First-principles data

r2SCAN gives tetragonal ZrNbAs [#139] a formation enthalpy of -0.96 eV per atom.
MACE-MPA-0 (machine-learned potential) gives monoclinic Mg2HgSeTe2 [#8] a formation enthalpy of -0.74 eV per atom.